Calculated properties

compound; symmetry; system; theory; remark; result
YAg2GaSi; Cmcm; -; MACE-MPA-0 (machine-learned potential); -; "shear modulus (Hill average) 37.37 GPa; Young's modulus (Hill average) 97.21 GPa; highest zone-centre vibration of the computed cell 331.0 cm⁻¹; energy of mixing from YAg2Si2 and YAg2Ga2 in the I4/mmm structure 0.551 meV/atom; Poisson's ratio (Hill average) 0.300; longitudinal speed of sound in a polycrystal 4.359 km/s"
Tl₂LiIrCl₆; I4/m, tetragonal; -; HSE12s; -; theoretical band gap 3.17 eV
ordered PbS₀.₅Te₀.₅; Pmn2₁, orthorhombic; -; DFT (LDA); -; theoretical smallest direct gap 0.466 eV
Tl₂H₂TeSe; P-1, triclinic; -; HSE06+D3; -; energy of mixing from TlHSe and TlHTe in the P-1 structure 4.554 meV/atom
ordered Hf₀.₅Zr₀.₅S₁.₅Te₀.₅; P3m1, trigonal; (0001) plane strained biaxially by -0.75%; OFR2; -; density of states within about 0.2 eV of the Fermi level 0.219 states/eV per atom
BaAu₂; P6/mmm, hexagonal; lattice fixed to that of BaCu₂; DFT-PBEsol; -; lowest optical phonon at the zone centre (negative if imaginary) -60.54 cm⁻¹
ordered Sc₀.₄In₀.₂Ga₀.₄N; C2/m, monoclinic; lattice fixed to that of Sc₂InAl₂N₅; optB88-vdW; -; theoretical smallest direct gap 2.030 eV
ordered ScRhTe₀.₇₅S₀.₂₅; P-43m, cubic; -; rev-vdW-DF2; doubtful: it includes the strain energy of another functional's geometry; energy of mixing from ScRhTe and ScRhS in the F-43m structure 37.88 meV/atom